Relaxed structures from a DFT study of Y on Hf's site next to interstitial H in HfSiO4 (I41/amd)

They can include metastable forms and reference structures, such as a clean host or a free molecule. Learned potentials proposed many of the starting structures, and made any amorphous part.

A periodic cell (HHf29O120Si30Y, charge +1, net moment 1 μB), relaxed in HSE06:
181
Lattice="9.8859 3.2953 8.9375 3.2953 -9.8859 -8.9375 -3.2953 9.8859 -8.9375" pbc="T T T"
O 0.062 1.269 -15.936
Si 0.012 0.022 -14.894
O 1.205 -3.3 -14.478
O 1.214 -0.01 -13.807
Hf 3.295 -0.026 -13.409
Si -0.139 3.328 -13.333
O 3.294 -2.092 -12.989
O 3.273 2.099 -12.935
O 0.01 2.084 -12.347
O -0.136 4.526 -12.27
Si 3.289 -3.305 -11.916
Si 3.304 3.234 -11.821
O 2.081 -0.008 -11.497
O 4.506 0.006 -11.502
O -2.102 6.597 -11.491
O 2.074 -3.299 -10.844
O 4.497 -3.3 -10.836
O 2.061 3.294 -10.81
O 4.525 3.261 -10.787
Si 3.29 -6.596 -10.451
Si 3.295 0.001 -10.425
Hf -0.023 3.294 -10.381
Hf 6.624 3.289 -10.42
O 6.582 -1.212 -10.006
O 0.005 1.209 -10.02
O 6.597 1.217 -10.013
O 0.001 5.378 -9.998
O 3.263 -7.804 -9.368
O 3.26 -5.379 -9.378
O 3.249 5.36 -9.353
O 3.302 -1.212 -9.349
O 3.293 1.215 -9.348
Hf 3.287 -3.285 -8.953
Si 0.014 -0.004 -8.944
Si 6.591 0.007 -8.939
Hf 3.298 3.288 -8.892
Si -0.011 6.589 -8.926
O 1.209 -3.305 -8.53
O 5.36 -3.294 -8.514
O 1.208 3.286 -8.506
O 5.389 3.308 -8.51
O 7.821 3.322 -8.518
O 5.329 -6.589 -7.919
O 1.231 -0.004 -7.873
O 5.379 0.027 -7.864
O 7.802 0.019 -7.862
O -1.224 6.574 -7.857
O 1.209 6.584 -7.863
Hf 3.249 -6.582 -7.54
Si 6.57 -3.266 -7.435
Hf 3.306 0.004 -7.448
Si -0.006 3.282 -7.436
Si 6.605 3.32 -7.446
Hf 3.277 6.592 -7.44
O 3.255 -4.515 -7.046
O 3.298 -2.08 -7.031
O 3.304 2.085 -7.024
O 9.887 2.112 -7.04
O 3.3 4.508 -7.026
O 6.569 -2.025 -6.381
O 0.007 2.071 -6.366
O 6.606 2.11 -6.37
O -0.005 4.492 -6.364
O 6.599 4.53 -6.37
O -0.001 8.595 -6.383
O 6.557 -4.426 -6.304
Y 6.718 -6.655 -6.027
Si 3.25 -3.293 -5.973
Hf 0.037 -0.01 -5.966
Hf 6.596 0.053 -5.972
Hf 6.557 6.597 -5.959
Si 3.304 3.298 -5.946
Hf -0.008 6.562 -5.948
O 2.107 -0.003 -5.551
O 8.669 6.566 -5.574
O 4.526 0.002 -5.544
O 8.669 0.013 -5.545
O 2.077 6.581 -5.544
O 4.497 6.6 -5.542
O 4.499 -6.238 -5.369
H 4.61 -5.259 -5.349
O 4.484 -3.429 -4.907
O 2.064 -3.281 -4.879
O 8.668 -3.28 -4.875
O 2.089 3.295 -4.879
O 4.518 3.302 -4.877
O 8.679 3.316 -4.888
O 2.082 9.884 -4.883
Hf 6.583 -3.187 -4.505
Si 3.313 0.002 -4.471
Si 9.879 -0.004 -4.468
Hf 0.009 3.281 -4.476
Hf 6.598 3.316 -4.462
Si 3.284 6.592 -4.464
O 6.595 1.235 -4.056
O 6.585 5.392 -4.051
O 6.597 -1.184 -4.049
O 0.031 1.21 -4.048
O -0.006 5.365 -4.048
O 6.595 7.806 -4.05
O 6.725 -5.259 -3.805
O 9.924 -5.385 -3.387
O 3.315 -1.221 -3.406
O 9.87 -1.222 -3.398
O 3.305 1.21 -3.397
O 9.879 1.206 -3.391
O 3.293 5.379 -3.393
O 3.283 7.804 -3.389
Hf 3.249 -3.277 -2.951
Hf 9.915 -3.309 -2.994
Si 0.021 -0.007 -2.982
Si 6.592 0.035 -2.974
Hf 3.301 3.296 -2.979
Hf 9.889 3.28 -2.981
Si 6.576 6.597 -2.967
Hf 3.29 9.885 -2.98
O 7.751 -3.401 -2.589
O 5.338 -3.251 -2.583
O 11.962 -3.304 -2.582
O 1.209 3.291 -2.575
O 5.383 3.303 -2.558
O 7.809 3.306 -2.575
O 5.366 9.882 -2.565
O 1.226 -0.007 -1.898
O 5.38 0.015 -1.905
O 7.806 0.005 -1.908
O 5.364 6.596 -1.893
O 7.789 6.579 -1.89
Si 6.521 -3.321 -1.486
Hf 3.302 0.005 -1.489
Hf 9.88 -0.001 -1.491
Si 6.602 3.3 -1.489
Hf 3.285 6.589 -1.486
Si 6.57 9.884 -1.481
O 9.869 -4.513 -1.087
O 3.275 -2.087 -1.071
O 9.835 -2.099 -1.103
O 3.272 2.076 -1.098
O 9.891 2.078 -1.08
O 3.272 4.511 -1.097
O 6.602 -2.093 -0.442
O 6.631 2.076 -0.428
O 6.621 4.514 -0.417
O 6.576 8.673 -0.407
O 6.58 11.099 -0.408
Si 9.849 -3.302 -0.015
Hf 0.019 -0.01 -0.006
Hf 6.592 0.005 -0.004
Si 3.278 3.293 -0.025
Hf 6.574 6.588 0.01
O 2.087 -0.03 0.407
O 4.508 -0.033 0.407
O 8.673 -0.015 0.408
O 4.49 6.588 0.431
O 8.669 6.587 0.423
O 11.073 -3.287 1.048
O 4.559 3.282 0.958
O 8.65 -3.305 1.073
O 8.694 3.294 1.072
Si 3.297 -0.078 1.485
Si 9.883 -0.007 1.486
Hf 6.624 3.296 1.477
Hf 6.587 9.892 1.495
O 6.582 -1.218 1.896
O 6.598 1.206 1.891
O 6.593 5.384 1.9
O 6.578 7.809 1.908
O 9.883 -1.22 2.563
O 3.282 1.09 2.588
O 9.892 1.204 2.56
Si 6.585 -0.002 2.972
Si 6.585 6.593 2.977
O 5.518 3.302 3.367
O 7.898 3.288 3.41
O 7.799 -0.005 4.048
O 7.799 6.582 4.053
Hf 9.866 0.004 4.47
Si 6.683 3.289 4.471
O 9.916 2.074 4.886
O 6.626 2.081 5.551
O 8.694 3.286 7.034

A periodic cell (HHf29O120Si30Y), relaxed in HSE06:
181
Lattice="9.8859 3.2953 8.9375 3.2953 -9.8859 -8.9375 -3.2953 9.8859 -8.9375" pbc="T T T"
O 0.054 1.265 -15.935
Si 0.008 0.018 -14.894
O 1.207 -3.296 -14.482
O 1.208 -0.015 -13.805
Hf 3.297 -0.006 -13.403
Si -0.161 3.316 -13.337
O 3.294 -2.092 -12.992
O 3.283 2.039 -12.903
O 0.001 2.077 -12.347
O -0.128 4.519 -12.282
Si 3.289 -3.3 -11.917
Si 3.291 3.295 -11.892
O 2.076 -0.028 -11.489
O 4.515 -0.019 -11.492
O -2.089 6.596 -11.494
O 2.077 -3.29 -10.841
O 4.5 -3.3 -10.839
O 2.066 3.308 -10.821
O 4.509 3.291 -10.815
Si 3.284 -6.593 -10.449
Si 3.297 -0.001 -10.426
Hf -0.004 3.294 -10.389
Hf 6.594 3.296 -10.428
O 6.594 -1.208 -10.009
O 0.007 1.209 -10.019
O 6.596 1.218 -10.014
O 0.001 5.378 -10.003
O 3.264 -7.803 -9.366
O 3.261 -5.377 -9.375
O 3.295 1.215 -9.353
O 3.289 5.382 -9.357
O 3.302 -1.21 -9.343
Hf 3.291 -3.281 -8.951
Si 0.011 -0.004 -8.942
Si 6.595 0.008 -8.938
Hf 3.301 3.3 -8.935
Si -0.008 6.588 -8.929
O 1.213 -3.291 -8.525
O 5.367 -3.278 -8.526
O 1.212 3.292 -8.513
O 5.386 3.297 -8.519
O 7.816 3.317 -8.517
O 5.327 -6.59 -7.917
O 1.23 -0.005 -7.873
O 5.381 0.02 -7.866
O 7.808 0.018 -7.864
O -1.224 6.575 -7.863
O 1.208 6.573 -7.862
Hf 3.259 -6.578 -7.53
Hf 3.309 0.011 -7.45
Hf 3.277 6.592 -7.452
Si 6.578 -3.253 -7.444
Si 0 3.286 -7.44
Si 6.598 3.306 -7.447
O 3.254 -4.508 -7.049
O 3.307 -2.076 -7.026
O 3.3 2.087 -7.034
O 9.886 2.11 -7.041
O 3.3 4.511 -7.035
O 6.581 -2.029 -6.383
O 0.012 2.073 -6.37
O 6.6 2.097 -6.37
O -0.005 4.495 -6.366
O 6.584 4.518 -6.373
O 0.002 8.597 -6.391
O 6.563 -4.428 -6.347
Y 6.708 -6.63 -5.965
Si 3.264 -3.291 -5.968
Hf 0.037 -0.007 -5.965
Hf 6.595 0.019 -5.957
Si 3.299 3.3 -5.957
Hf 6.549 6.59 -5.964
Hf -0.006 6.569 -5.949
O 8.633 6.553 -5.563
O 2.105 -0.002 -5.548
O 4.521 0.01 -5.545
O 8.674 0.008 -5.545
O 2.075 6.58 -5.542
O 4.494 6.596 -5.543
O 4.437 -6.281 -5.429
H 4.628 -5.321 -5.334
O 4.487 -3.424 -4.898
O 2.07 -3.281 -4.88
O 8.68 -3.296 -4.881
O 2.086 3.297 -4.883
O 4.511 3.298 -4.882
O 8.673 3.311 -4.891
O 2.088 9.885 -4.877
Hf 6.609 -3.293 -4.47
Si 3.312 0.002 -4.469
Si 9.884 -0.003 -4.469
Hf 0.002 3.284 -4.473
Hf 6.592 3.299 -4.467
Si 3.283 6.591 -4.465
O 6.582 -1.208 -4.057
O 6.577 5.381 -4.052
O 6.591 7.801 -4.051
O 6.6 -5.335 -3.965
O 0.032 1.211 -4.047
O 6.597 1.219 -4.05
O -0.008 5.366 -4.047
O 9.923 -5.381 -3.386
O 3.315 -1.221 -3.404
O 9.889 -1.216 -3.396
O 3.301 1.21 -3.394
O 9.876 1.208 -3.391
O 3.292 5.378 -3.394
O 3.289 7.803 -3.39
Hf 3.28 -3.282 -2.955
Hf 9.881 -3.298 -2.984
Si 0.016 -0.005 -2.979
Si 6.591 0.001 -2.979
Hf 3.297 3.296 -2.978
Hf 9.89 3.276 -2.979
Si 6.578 6.589 -2.972
Hf 3.291 9.886 -2.976
O 5.363 -3.274 -2.567
O 7.802 -3.268 -2.559
O 11.96 -3.303 -2.581
O 1.208 3.294 -2.571
O 5.381 3.294 -2.561
O 7.808 3.3 -2.577
O 5.375 9.882 -2.565
O 1.223 -0.005 -1.897
O 5.38 0.007 -1.903
O 7.805 -0.011 -1.906
O 5.368 6.592 -1.898
O 7.795 6.576 -1.898
Si 6.58 -3.289 -1.494
Hf 3.303 0.007 -1.485
Hf 9.881 -0.004 -1.49
Si 6.6 3.294 -1.492
Hf 3.288 6.59 -1.486
Si 6.583 9.884 -1.485
O 9.869 -4.507 -1.081
O 3.286 -2.086 -1.071
O 9.882 -2.082 -1.081
O 3.275 2.08 -1.092
O 9.884 2.077 -1.078
O 3.277 4.51 -1.091
O 6.578 -2.081 -0.411
O 6.628 2.074 -0.428
O 6.618 4.512 -0.424
O 6.585 8.672 -0.411
O 6.586 11.099 -0.411
Si 9.863 -3.295 -0.01
Hf 0.011 -0.007 -0.007
Hf 6.591 0 0
Si 3.282 3.295 -0.011
Hf 6.58 6.586 0.003
O 2.084 -0.027 0.408
O 4.506 -0.021 0.409
O 8.675 -0.013 0.412
O 4.497 6.603 0.416
O 8.675 6.588 0.418
O 4.561 3.284 0.972
O 8.657 -3.292 1.073
O 11.08 -3.297 1.059
O 8.692 3.295 1.073
Si 3.293 -0.066 1.49
Si 9.886 -0.005 1.488
Hf 6.613 3.293 1.478
Hf 6.588 9.89 1.493
O 6.584 -1.217 1.907
O 6.605 1.205 1.894
O 6.601 5.383 1.892
O 6.583 7.807 1.905
O 9.887 -1.218 2.564
O 3.278 1.099 2.592
O 9.892 1.206 2.564
Si 6.59 0 2.978
Si 6.594 6.589 2.974
O 5.528 3.294 3.364
O 7.904 3.293 3.416
O 7.806 6.584 4.047
O 7.805 -0.002 4.052
Hf 9.876 0.002 4.473
Si 6.685 3.293 4.474
O 9.916 2.074 4.89
O 6.629 2.083 5.552
O 8.688 3.289 7.035

A periodic cell (HHf29O120Si30Y, charge -2), relaxed in HSE06:
181
Lattice="9.8859 3.2953 8.9375 3.2953 -9.8859 -8.9375 -3.2953 9.8859 -8.9375" pbc="T T T"
O -0.014 1.208 -15.975
Si 0.003 0 -14.896
O 1.215 -3.292 -14.482
O 1.211 0.01 -13.817
Hf 3.292 0.065 -13.384
Si 0.003 3.292 -13.409
O 3.285 -2.063 -12.993
O 3.294 2.085 -12.925
O -0.018 2.076 -12.336
O 0.025 4.499 -12.325
Si 3.29 -3.277 -11.925
Hf -0.001 0.005 -11.914
Si 3.295 3.432 -11.878
O 2.074 -0.009 -11.487
O 4.51 -0.007 -11.488
O -2.09 6.587 -11.508
O 4.507 -3.293 -10.858
O 2.083 -3.281 -10.84
O 2.06 3.183 -10.81
O 4.53 3.182 -10.808
Si 3.288 -6.592 -10.429
Si 3.292 0 -10.421
Hf 0.022 3.294 -10.419
Hf 6.571 3.294 -10.425
O 6.591 -1.206 -10.018
O -0.011 1.207 -10.008
O 6.602 1.213 -10.02
O 0.001 5.375 -10
O 3.28 -7.806 -9.356
O 3.291 -5.378 -9.358
O 3.297 -1.223 -9.356
O 3.287 1.186 -9.32
O 3.294 5.364 -9.18
Hf 3.293 -3.297 -8.947
Si 6.593 0.006 -8.94
Hf 3.298 3.276 -8.916
Si -0.011 6.595 -8.933
O 5.372 -3.279 -8.572
O 1.205 -3.276 -8.519
O 1.219 3.29 -8.507
O 5.38 3.288 -8.502
O 7.806 3.29 -8.519
O 5.362 -6.628 -7.896
O 1.209 -0.01 -7.862
O 5.373 0.024 -7.876
O 7.813 0.025 -7.877
O -1.225 6.575 -7.856
O 1.19 6.606 -7.845
Si 6.591 -3.288 -7.493
Hf 3.296 -0.01 -7.451
Hf 3.293 6.586 -7.46
Hf 3.296 -6.592 -7.449
Si 0.006 3.298 -7.438
Si 6.598 3.294 -7.439
O 3.269 -4.509 -7.052
O 3.271 -2.087 -7.048
O 3.294 2.071 -7.018
O 9.897 2.083 -7.034
O 3.298 4.498 -6.978
O 6.589 -4.556 -6.524
O 6.591 -2.032 -6.486
O 0.02 2.078 -6.373
O 6.599 2.086 -6.363
O 0.022 4.511 -6.367
O 6.597 4.512 -6.37
O -0.014 8.67 -6.378
Hf 6.592 -6.598 -5.975
Si 3.233 -3.299 -5.968
Hf 6.59 -0.007 -5.958
Hf 0.002 6.604 -5.956
Hf 6.589 6.597 -5.963
Si 3.302 3.279 -5.937
O 4.484 -6.623 -5.575
O 4.496 0.006 -5.553
O 8.683 0.011 -5.554
O 2.075 -0.006 -5.545
O 2.077 6.598 -5.532
O 4.516 6.595 -5.533
O 8.664 6.607 -5.535
O 2.003 -3.295 -4.92
O 4.399 -3.295 -4.875
O 8.778 -3.292 -4.877
O 2.092 3.272 -4.861
O 4.516 3.28 -4.866
O 8.676 3.296 -4.885
O 2.077 9.887 -4.882
Y 6.589 -3.286 -4.479
Si 3.289 0.001 -4.472
Si 9.889 0.008 -4.471
Hf 0.012 3.301 -4.458
Hf 6.596 3.31 -4.465
Si 3.296 6.591 -4.471
O 6.594 -5.491 -4.255
O 6.587 -1.094 -4.111
O 0.008 1.213 -4.053
O -0.002 5.388 -4.053
O 6.6 5.387 -4.056
O 6.588 7.809 -4.054
O 6.591 1.287 -4.021
O 9.859 -5.389 -3.392
O 3.26 -1.2 -3.389
O 9.917 -1.196 -3.39
O 3.299 1.214 -3.398
O 9.878 1.223 -3.398
O 3.296 5.375 -3.398
O 3.297 7.804 -3.393
Hf 3.319 -3.285 -2.984
Hf 9.859 -3.283 -2.989
Si 6.588 0.042 -2.985
Hf 3.302 3.291 -2.972
Si 6.599 6.597 -2.981
Hf 3.288 9.891 -2.979
O 11.972 -3.3 -2.573
O 1.217 3.297 -2.554
O 5.379 3.312 -2.554
O 7.809 3.31 -2.561
O 5.37 9.888 -2.561
O 5.283 -3.135 -2.47
O 7.896 -3.135 -2.471
H 6.59 -4.901 -2.296
O 1.206 0.009 -1.9
O 5.374 0.003 -1.905
O 7.802 0.001 -1.907
O 5.382 6.588 -1.918
O 7.807 6.594 -1.902
Si 6.589 -3.481 -1.535
Hf 3.293 -0.009 -1.49
Hf 9.883 -0.008 -1.49
Si 6.596 3.28 -1.484
Hf 3.295 6.594 -1.501
Si 6.592 9.887 -1.493
O 9.887 -4.512 -1.064
O 9.957 -2.066 -1.051
O 3.296 2.079 -1.094
O 9.88 2.078 -1.074
O 3.293 4.506 -1.079
O 3.222 -2.064 -1.047
O 6.589 -2.165 -0.411
O 6.604 2.059 -0.424
O 6.597 4.498 -0.415
O 6.587 8.673 -0.42
O 6.595 11.1 -0.417
Hf 13.177 -6.59 -0.002
Si 9.896 -3.291 0.001
Hf 6.586 -0.091 -0.025
Si 3.293 3.286 -0.01
Si 9.882 3.289 0.001
Hf 6.595 6.584 -0.008
O 2.076 0.024 0.419
O 4.502 -0.012 0.411
O 8.666 -0.019 0.403
O 4.514 6.607 0.365
O 8.682 6.59 0.421
O 4.519 3.258 1.041
O 8.694 -3.284 1.09
O 11.107 -3.308 1.084
O 8.673 3.294 1.078
Si 3.292 -0.006 1.491
Si 9.871 0.002 1.486
Hf 6.587 3.273 1.478
Hf 6.59 9.881 1.488
O 6.58 -1.217 1.903
O 6.598 1.2 1.894
O 6.613 5.373 1.884
O 6.617 7.798 1.887
O 9.868 -1.211 2.558
O 3.3 1.201 2.573
O 9.85 1.218 2.557
Si 6.58 -0.001 2.974
Hf 9.881 3.297 2.979
Si 6.649 6.583 2.967
O 5.401 3.26 3.358
O 7.812 3.307 3.399
O 7.877 6.584 4.019
O 7.79 -0.01 4.053
Hf 9.868 0.002 4.473
Si 6.586 3.291 4.461
O 9.878 2.085 4.884
O 6.606 2.075 5.532
Si 9.881 3.297 5.96
O 8.668 3.295 7.033

A periodic cell (HHf29O120Si30Y, charge +1, net moment 1 μB), relaxed in DD-r2SCAN (26.9% exact exchange):
181
Lattice="9.8282 3.2761 8.9057 3.2761 -9.8282 -8.9057 -3.2761 9.8282 -8.9057" pbc="T T T"
O 0.066 1.262 -15.874
Si 0.009 0.019 -14.841
O 1.199 -3.28 -14.426
O 1.204 -0.022 -13.761
Hf 3.274 -0.052 -13.368
Si -0.137 3.31 -13.283
O 3.275 -2.094 -12.939
O 3.237 2.024 -12.893
O 0.008 2.068 -12.309
O -0.14 4.5 -12.226
Si 3.269 -3.296 -11.87
Si 3.258 3.13 -11.775
O 4.482 -0.008 -11.456
O 2.064 -0.024 -11.448
O -2.084 6.559 -11.445
O 2.06 -3.279 -10.806
O 4.472 -3.285 -10.798
O 2.031 3.249 -10.78
O 4.494 3.256 -10.793
Si 3.264 -6.558 -10.414
Si 3.276 -0.007 -10.388
Hf 6.586 3.275 -10.389
Hf -0.039 3.272 -10.342
O 6.546 -1.205 -9.965
O 0.001 1.203 -9.98
O 6.555 1.215 -9.977
O 0.005 5.342 -9.96
O 3.242 -7.761 -9.337
O 3.238 -5.347 -9.345
O 3.285 -1.206 -9.312
O 3.278 1.216 -9.331
O 3.252 5.332 -9.337
Hf 3.269 -3.267 -8.916
Si 0.012 -0.005 -8.912
Si 6.552 0.01 -8.909
Hf 3.273 3.28 -8.859
Si -0.008 6.547 -8.895
O 1.207 -3.28 -8.49
O 5.328 -3.274 -8.474
O 1.199 3.27 -8.473
O 5.351 3.29 -8.49
O 7.773 3.308 -8.488
O 5.295 -6.551 -7.893
O 1.226 -0.002 -7.85
O 5.345 0.031 -7.842
O 7.758 0.024 -7.84
O -1.219 6.532 -7.837
O 1.203 6.534 -7.838
Hf 3.227 -6.545 -7.514
Si 6.53 -3.249 -7.399
Hf 3.286 0.007 -7.422
Si -0.009 3.26 -7.41
Si 6.559 3.306 -7.427
Hf 3.257 6.559 -7.421
O 3.246 -4.492 -7.008
O 3.283 -2.065 -6.996
O 3.281 2.076 -7.001
O 9.824 2.098 -7.014
O 3.277 4.485 -7.002
O 6.532 -2.007 -6.358
O 6.559 2.103 -6.358
O 6.551 4.509 -6.357
O 0.001 8.531 -6.369
O 6.513 -4.397 -6.271
O 0.004 2.054 -6.349
O -0.012 4.463 -6.344
Y 6.674 -6.629 -6.009
Hf 6.557 0.06 -5.954
Si 3.238 -3.271 -5.946
Hf 0.036 -0.011 -5.945
Si 3.279 3.282 -5.927
Hf -0.007 6.513 -5.927
Hf 6.518 6.562 -5.939
O 8.625 6.532 -5.554
O 2.093 -0.003 -5.528
O 4.499 0.011 -5.523
O 8.615 0.015 -5.523
O 2.063 6.541 -5.521
O 4.473 6.563 -5.518
O 4.491 -6.197 -5.322
H 4.591 -5.224 -5.34
O 4.465 -3.402 -4.883
O 2.055 -3.262 -4.862
O 8.609 -3.272 -4.868
O 2.069 3.276 -4.868
O 4.488 3.286 -4.866
O 8.621 3.3 -4.879
O 2.069 9.824 -4.868
Hf 6.555 -3.138 -4.472
Si 3.294 0.005 -4.456
Si 9.821 -0.001 -4.454
Hf -0.001 3.257 -4.457
Hf 6.555 3.302 -4.45
Si 3.264 6.553 -4.449
O 6.548 -1.156 -4.04
O 0.029 1.202 -4.031
O 6.558 1.243 -4.038
O -0.008 5.323 -4.026
O 6.545 5.362 -4.036
O 6.557 7.763 -4.031
O 6.621 -5.3 -3.829
O 9.86 -5.35 -3.377
O 3.3 -1.214 -3.399
O 9.814 -1.213 -3.391
O 3.283 1.206 -3.39
O 9.819 1.202 -3.383
O 3.271 5.347 -3.385
O 3.264 7.759 -3.38
Hf 9.831 -3.279 -2.976
Si 0.021 -0.008 -2.971
Si 6.553 0.049 -2.963
Hf 3.276 3.279 -2.97
Hf 9.829 3.259 -2.97
Si 6.532 6.56 -2.957
Hf 3.27 9.825 -2.969
Hf 3.24 -3.258 -2.938
O 7.728 -3.312 -2.582
O 11.884 -3.288 -2.567
O 5.326 -3.244 -2.575
O 1.2 3.27 -2.56
O 7.763 3.291 -2.564
O 5.335 9.824 -2.552
O 5.346 3.287 -2.545
O 1.219 -0.008 -1.896
O 5.346 0.023 -1.903
O 7.761 0.006 -1.905
O 7.739 6.539 -1.887
O 5.327 6.558 -1.89
Si 6.523 -3.284 -1.493
Hf 3.283 0.004 -1.485
Hf 9.823 -0.002 -1.485
Si 6.561 3.282 -1.485
Hf 3.263 6.551 -1.477
Si 6.534 9.825 -1.477
O 9.802 -4.484 -1.077
O 3.265 -2.076 -1.065
O 9.799 -2.075 -1.084
O 3.249 2.062 -1.089
O 9.829 2.063 -1.071
O 3.249 4.486 -1.088
O 6.551 -2.075 -0.431
O 6.592 2.064 -0.431
O 6.58 4.489 -0.42
O 6.537 8.619 -0.41
O 6.541 11.035 -0.411
Si 9.793 -3.277 -0.013
Hf 0.018 -0.011 -0.006
Hf 6.553 0.003 -0.002
Si 3.257 3.274 -0.026
Hf 6.529 6.549 0.011
O 2.072 -0.04 0.406
O 4.483 -0.037 0.406
O 8.621 -0.013 0.413
O 4.463 6.547 0.438
O 8.612 6.547 0.426
O 11.01 -3.273 1.045
O 4.533 3.263 0.951
O 8.599 -3.276 1.066
O 8.641 3.273 1.066
Si 3.276 -0.088 1.475
Si 9.826 -0.005 1.482
Hf 6.584 3.276 1.471
Hf 6.549 9.834 1.489
O 6.544 -1.21 1.897
O 6.556 1.203 1.891
O 6.555 5.349 1.896
O 6.535 7.764 1.906
O 9.834 1.2 2.549
O 9.83 -1.212 2.551
O 3.259 1.071 2.57
Si 6.547 0 2.964
Si 6.546 6.551 2.966
O 5.478 3.289 3.367
O 7.85 3.27 3.4
O 7.756 -0.003 4.031
O 7.749 6.544 4.035
Hf 9.811 0.005 4.456
Si 6.644 3.273 4.457
O 9.857 2.059 4.873
O 6.589 2.068 5.527
O 8.64 3.267 7.004

A periodic cell (HHf29O120Si30Y), relaxed in DD-r2SCAN (26.9% exact exchange):
181
Lattice="9.8282 3.2761 8.9057 3.2761 -9.8282 -8.9057 -3.2761 9.8282 -8.9057" pbc="T T T"
O 0.054 1.259 -15.873
Si 0.007 0.017 -14.84
O 1.2 -3.276 -14.426
O 1.201 -0.019 -13.759
Hf 3.276 -0.008 -13.356
Si -0.161 3.296 -13.292
O 3.273 -2.079 -12.942
O 3.261 2.025 -12.852
O 0.001 2.063 -12.307
O -0.125 4.494 -12.245
Si 3.268 -3.281 -11.875
Si 3.27 3.276 -11.849
O 2.061 -0.028 -11.444
O 4.488 -0.019 -11.447
O -2.076 6.557 -11.449
O 2.062 -3.27 -10.806
O 4.474 -3.281 -10.805
O 2.051 3.289 -10.786
O 4.483 3.272 -10.781
Si 3.263 -6.554 -10.411
Si 3.276 -0.001 -10.389
Hf -0.006 3.275 -10.352
Hf 6.554 3.277 -10.39
O 6.554 -1.203 -9.969
O 0.006 1.203 -9.979
O 6.556 1.213 -9.974
O -0.001 5.345 -9.965
O 3.244 -7.759 -9.335
O 3.24 -5.343 -9.344
O 3.282 -1.204 -9.313
O 3.274 1.21 -9.324
O 3.269 5.35 -9.327
Hf 3.27 -3.262 -8.918
Si 0.01 -0.004 -8.91
Si 6.555 0.008 -8.906
Hf 3.28 3.281 -8.903
Si -0.009 6.549 -8.898
O 1.206 -3.272 -8.49
O 5.332 -3.257 -8.492
O 1.205 3.273 -8.479
O 5.351 3.278 -8.485
O 7.771 3.299 -8.482
O 5.293 -6.55 -7.893
O 1.223 -0.005 -7.848
O 5.347 0.021 -7.842
O 7.763 0.018 -7.84
O -1.22 6.535 -7.839
O 1.2 6.533 -7.838
Hf 3.238 -6.539 -7.5
Si 6.537 -3.234 -7.417
Hf 3.289 0.012 -7.424
Si -0.002 3.266 -7.414
Si 6.557 3.287 -7.421
Hf 3.256 6.554 -7.425
O 3.236 -4.482 -7.017
O 3.286 -2.061 -6.997
O 3.279 2.074 -7.004
O 9.826 2.095 -7.012
O 3.279 4.487 -7.005
O 6.541 -2.015 -6.364
O 0.01 2.06 -6.351
O 6.56 2.084 -6.351
O 6.543 4.494 -6.354
O 0.001 8.544 -6.373
O 6.518 -4.402 -6.327
O -0.007 4.47 -6.347
Y 6.664 -6.592 -5.944
Si 3.244 -3.269 -5.946
Hf 0.036 -0.007 -5.944
Hf 6.556 0.02 -5.936
Si 3.278 3.281 -5.936
Hf -0.008 6.529 -5.928
Hf 6.509 6.552 -5.943
O 2.09 -0.002 -5.525
O 4.495 0.011 -5.521
O 8.62 0.009 -5.521
O 2.059 6.542 -5.518
O 8.58 6.515 -5.539
O 4.467 6.558 -5.519
O 4.409 -6.249 -5.411
H 4.608 -5.296 -5.321
O 4.461 -3.396 -4.882
O 2.054 -3.261 -4.867
O 8.625 -3.277 -4.868
O 2.07 3.279 -4.87
O 4.485 3.279 -4.868
O 8.619 3.292 -4.878
O 2.073 9.827 -4.863
Hf 6.567 -3.271 -4.453
Si 3.291 0.003 -4.453
Si 9.825 -0.003 -4.452
Hf 0 3.264 -4.456
Hf 6.552 3.28 -4.45
Si 3.261 6.553 -4.449
O 6.542 -1.202 -4.038
O 0.031 1.205 -4.029
O 6.558 1.214 -4.031
O -0.01 5.333 -4.028
O 6.536 5.348 -4.034
O 6.551 7.758 -4.032
O 6.556 -5.302 -3.947
O 9.864 -5.347 -3.377
O 3.294 -1.214 -3.395
O 9.83 -1.21 -3.388
O 3.28 1.206 -3.386
O 9.817 1.202 -3.382
O 3.271 5.345 -3.386
O 3.268 7.759 -3.381
Hf 9.821 -3.279 -2.973
Si 0.014 -0.005 -2.968
Si 6.552 0.002 -2.968
Hf 3.276 3.278 -2.967
Hf 9.831 3.257 -2.968
Si 6.538 6.551 -2.961
Hf 3.271 9.829 -2.966
Hf 3.259 -3.262 -2.946
O 5.329 -3.254 -2.553
O 11.887 -3.284 -2.567
O 1.201 3.275 -2.557
O 7.762 3.282 -2.564
O 5.341 9.825 -2.552
O 7.757 -3.248 -2.546
O 5.346 3.276 -2.547
O 1.216 -0.004 -1.894
O 5.345 0.007 -1.9
O 7.759 -0.011 -1.903
O 7.75 6.538 -1.896
O 5.334 6.554 -1.894
Si 6.54 -3.269 -1.488
Hf 3.282 0.007 -1.48
Hf 9.821 -0.004 -1.484
Si 6.561 3.276 -1.486
Hf 3.267 6.552 -1.48
Si 6.543 9.826 -1.479
O 9.809 -4.482 -1.073
O 3.265 -2.072 -1.063
O 9.823 -2.068 -1.073
O 3.254 2.066 -1.084
O 9.824 2.064 -1.069
O 3.256 4.486 -1.083
O 6.538 -2.067 -0.413
O 6.589 2.061 -0.431
O 6.579 4.488 -0.426
O 6.545 8.619 -0.413
O 6.546 11.036 -0.413
Si 9.803 -3.275 -0.01
Hf 0.009 -0.006 -0.007
Hf 6.551 0.001 0
Si 3.261 3.276 -0.011
Hf 6.54 6.548 0.004
O 2.068 -0.028 0.41
O 4.48 -0.021 0.412
O 8.621 -0.013 0.415
O 8.621 6.55 0.421
O 4.471 6.563 0.419
O 4.535 3.265 0.964
O 8.603 -3.272 1.065
O 11.014 -3.278 1.052
O 8.639 3.276 1.066
Si 3.272 -0.067 1.484
Si 9.826 -0.004 1.483
Hf 6.574 3.274 1.474
Hf 6.548 9.833 1.488
O 6.543 -1.211 1.905
O 6.565 1.2 1.892
O 6.562 5.35 1.89
O 6.543 7.764 1.903
O 9.828 -1.212 2.551
O 3.255 1.091 2.579
O 9.833 1.201 2.551
Si 6.55 0 2.968
Si 6.554 6.551 2.964
O 5.494 3.276 3.356
O 7.858 3.274 3.408
O 7.76 -0.002 4.034
O 7.76 6.546 4.029
Hf 9.817 0.003 4.458
Si 6.645 3.275 4.459
O 9.857 2.061 4.876
O 6.589 2.069 5.529
O 8.634 3.27 7.006
